Compound, Symmetry, lab value, Method, Remark, Result
a-Al2O3–BiCa interface, -, -, r²SCAN, a learned potential made the glass, vacuum work function of the separated metal slab 2.71 eV; work of separation W_sep without relaxation 1.52 J m⁻²
R-3m NiBr2(0001) on P3221 SiO2(10-10), -, -, r²SCAN+rVV10, -, interface dipole (ID) 0.0535 eV
monazite-type CaSO4, P21/c, "CaSO4 (Cmcm): cohesive energy 2887.8 kJ/mol (298 K, enthalpy of atomisation at 298.15 K); CaSO4 (anhydrite II, Cmcm): density 2.95 g/cm³", r²SCAN+rVV10, -, D_calc 3.23 g/cm^3; decomposition energy ΔEd (compound minus competing phases) 7 meV atom⁻¹; cohesive energy per atom 5.22 eV/atom
Fm-3m LaMg3(110) on F-43m NiMnSb(110), -, -, r²SCAN+rVV10, -, work of separation (WoS) 2.32 J m⁻²; minimum distance across the interface d_min 2.56 angstrom; Φ(LaMg3) − Φ(NiMnSb) -0.803 eV
cubic Pd3Sn(100)/cubic potassium manganese fluoride (100) interface, -, -, r²SCAN+rVV10, -, minimum distance across the interface d_min 2.46 angstrom; interface dipole (ID) 0.721 eV
orthorhombic ditungsten carbide (010)/rhombohedral bismuth(0001) interface, -, -, r²SCAN+rVV10, -, work of separation (WoS) 1.97 J m⁻²; minimum distance across the interface d_min 2.53 angstrom; Φ(W2C) − Φ(Bi) 0.678 eV
"trigonal Mg3Nb6O11(01-12)/hexagonal molybdenum diselenide (0001) interface, lattice match 2", -, -, r²SCAN+rVV10, -, work of separation (WoS) 0.655 J m⁻²; minimum distance across the interface d_min 2.66 angstrom; interface dipole (ID) -1.09 eV
fcc copper(100)/anti-Ruddlesden–Popper Ca4Bi2O(001) interface, -, -, r²SCAN+rVV10, -, minimum distance across the interface d_min 2.72 angstrom; interface dipole (ID) 1.54 eV
rhombohedral alumina(0001)/tetragonal tin dioxide (100) interface, -, -, r²SCAN+rVV10, -, work of separation (WoS) 0.776 J m⁻²; minimum distance across the interface d_min 1.87 angstrom; interface dipole (ID) -0.319 eV
In0.125Ga0.875N/In0.125Al0.125Ga0.75N on GaN(0001), -, -, HSE06 with spin–orbit coupling, this method failed a lab check: barrier for holes, valence band step from In0.125Al0.125Ga0.75N to In0.125Ga0.875N 0.0384 eV
"junction between GaPSb (Sb content 87.5%) and aluminum antimonide, coherently strained to (001)-oriented GaSb", -, -, HSE06 with spin–orbit coupling, -, conduction band step from GaP0.125Sb0.875 to AlSb 0.535 eV; valence band step from AlSb to GaP0.125Sb0.875 0.425 eV; calculated band gap of GaP0.125Sb0.875 0.495 eV; calculated band gap of AlSb 1.46 eV
2D heterostructure lead(II) oxide/tungsten diselenide, -, -, r²SCAN+rVV10 with HSE06 band edges, this method failed a lab check: barrier for holes, valence band step from PbO to WSe2 0.218 eV
hexagonal molybdenum ditelluride (0001)/cubic boron phosphide (110) stack, -, -, r²SCAN+rVV10 with HSE06 band edges, -, valence band step from BP to MoTe2 0.555 eV; conduction band step from BP to MoTe2 -0.186 eV
a-Si0.7P0.3O1.84N0.2–gallium nitride interface, -, -, r²SCAN with hybrid band edges, a learned potential made the glass; this method failed a lab check: barrier for electrons, conduction band discontinuity (Si0.7P0.3O1.84N0.2 relative to GaN) 3.75 eV
monolayer bismuth selenide supported on zirconium silicon selenide, -, -, r²SCAN+rVV10, -, ideal work of separation (unrelaxed) 0.302 J m⁻²; out-of-plane spacing between the 2D layer and the electrode 3.08 angstrom; contact work function 4.93 eV; vacuum level (VL) shift due to the added sheet 0.0616 eV
R-3m NaN3(01-12) on P63/mmc BN(0001), -, -, r²SCAN+rVV10 with HSE06 band edges, -, valence band step from BN to NaN3 0.932 eV; conduction band step from BN to NaN3 0.651 eV
copper germanium telluride (Cu2GeTe3), "Imm2, no. 44", "Cu2GeTe3 (phase not stated): formation enthalpy -92 kJ/mol (298 K, EMF)", r²SCAN+rVV10, -, ΔHf -0.10 eV/atom
NiTaO4, "I41md, no. 109", -, r²SCAN, -, mean atomic volume 10.6 Å³/atom
Pmn21 WTe2(001) on Pm-3m PbTiO3(110), -, -, r²SCAN+rVV10 with HSE06 band edges, this method failed a lab check: a barrier's change between two metals on one substrate, n-type barrier height 0.947 eV; p-type barrier height 1.76 eV
rhombohedral Bi4Se3(0001)/cubic TmAu(111) interface, -, -, r²SCAN+rVV10, -, work of separation (WoS) 2.53 J m⁻²; minimum distance across the interface d_min 2.71 angstrom; Φ(Bi4Se3) − Φ(TmAu) 2.36 eV
orthorhombic strontium bismuth tantalate (100)/cubic iridium triphosphide (100) stack, -, -, r²SCAN+rVV10 with HSE06 band edges, -, valence band step from IrP3 to SrBi2Ta2O9 -3.33 eV; conduction band step from IrP3 to SrBi2Ta2O9 -0.288 eV
fcc copper(100)/monoclinic scandium tantalate (110) interface, -, -, r²SCAN+rVV10, -, minimum distance across the interface d_min 2.08 angstrom; interface dipole (ID) 0.517 eV
"tetragonal lanthanum oxyfluoride (100)/tetragonal AlGaAs2(100) [zincblende (110)] interface, lattice match 4", -, -, r²SCAN+rVV10, -, work of separation (WoS) 0.764 J m⁻²; minimum distance across the interface d_min 1.74 angstrom; interface dipole (ID) -2.28 eV
cubic zirconium carbide (100)/rock-salt lithium iodide (100) interface, -, -, r²SCAN+rVV10, this method failed a lab check: work of separation, work of separation (WoS) 0.408 J m⁻²
aluminum(111) on lithium fluoride (001), -, -, r²SCAN+rVV10, this method failed a lab check: a work of adhesion's change between two substrates, interfacial cleavage energy 0.220 J m⁻²; interfacial work of adhesion (bounded above by 2γ of the metal) 0.219 J m⁻²; wetting angle θ 142 deg
TiCrC2, R-3m, -, r²SCAN, -, area of the smallest commensurate cell on diamond(001) with at most 2% strain 76 Å²; film strain on (001) diamond in the best-matching simple epitaxial relationship 9.0 %
zircon-type hafnium silicate (110) with a fcc platinum(100) overlayer, -, -, r²SCAN+rVV10 with HSE06 band edges, this method failed a lab check: a barrier's change between two metals on one substrate, n-type barrier height 2.97 eV; p-type barrier height 4.32 eV
monolayer SnSe2 on Ti(0001), -, -, r²SCAN+rVV10 with HSE06 band edges, "the sheet didn't stay whole; this method failed a lab check: a barrier's change between two contacts, against spectra", n-type barrier height 0.729 eV; p-type barrier height 0.706 eV
CaLa5Te8, I-4, -, r²SCAN, -, G 24 GPa; Young's modulus 61 GPa
beryllium telluride (001) covered by titanium disilicide, -, -, r²SCAN with HSE06 band edges, this method failed a lab check: a barrier's change between two contacts on one III–V crystal; this method failed a lab check: a barrier's change between two nitrides or other such compounds on Si or Ge, n-type barrier height 1.55 eV; p-type barrier height 0.862 eV
tetragonal tungsten disilicide (101)/orthorhombic lanthanum yttrium oxide (001) interface, -, -, r²SCAN+rVV10, -, minimum distance across the interface d_min 1.70 angstrom; interface dipole (ID) 2.90 eV
"junction between aluminum antimonide and gallium antimonide, coherently strained to (001)-oriented AlP0.125Sb0.875", -, "the interface of GaSb with AlSb: conduction band offset 0.51 eV (in size, (100) face, AlSb on GaSb(100), photoemission), valence band offset 0.4 eV (GaSb's edge is the higher, superlattice)", HSE06 with spin–orbit coupling, -, conduction band step from AlSb to GaSb -0.340 eV; valence band step from GaSb to AlSb -0.453 eV; calculated band gap of AlSb 1.40 eV; calculated band gap of GaSb 0.612 eV